HSE06 predicts that oxygen vacancy with incorporated hydrogen near the interface between amorphous ZrO₂ and the amorphous Al₂O₃ beneath it (5.2 Å into the amorphous Al2O3 from interface 1) (remark: one site in one model; includes a wider rearrangement of the stack; its depth differs with its charge; this method missed its lab check) has a (+1/-1) charge transition level above the a-ZrO₂ VBM of 4.37 eV.